{"compound": "tetragonal Ta5W4Rh", "space_group": "P4/mmm, No. 123", "method": "r2SCAN", "volume [A^3/atom]": 16.6}
{"compound": "BiCoSe", "space_group": "P213", "method": "r2SCAN", "volume [A^3/atom]": 19.2}
{"compound": "KLi2VO4", "space_group": "I-42m", "method": "r2SCAN", "volume [A^3/atom]": 12.4}
{"compound": "tetragonal V3WCr4", "space_group": "P4/mmm, No. 123", "method": "r2SCAN", "volume [A^3/atom]": 12.9}
{"compound": "monoclinic RbPuNbO6", "space_group": "C2, No. 5", "method": "r2SCAN", "volume [A^3/atom]": 18.8}
{"compound": "orthorhombic LaIr2In5", "space_group": "Immm, No. 71", "method": "r2SCAN", "volume [A^3/atom]": 22.6}
{"compound": "tetragonal Pd7SbP2", "space_group": "I4/mmm, No. 139", "method": "r2SCAN", "volume [A^3/atom]": 15.7}
{"compound": "rhombohedral Cs3Ho3NpS8", "space_group": "R-3m, No. 166", "method": "r2SCAN+rVV10", "volume [A^3/atom]": 30.0}
{"compound": "LuNbO4", "space_group": "C2/m", "method": "r2SCAN", "volume [A^3/atom]": 14.8}
{"compound": "CuPd2Br6", "space_group": "C2/c", "method": "r2SCAN+U+rVV10", "volume [A^3/atom]": 26.1}
{"compound": "trigonal K3ScSb2O6", "space_group": "P-3m1, No. 164", "method": "r2SCAN", "volume [A^3/atom]": 17.5}
{"compound": "monoclinic Sr4InGe", "space_group": "C2/c, No. 15", "method": "r2SCAN", "volume [A^3/atom]": 39.0}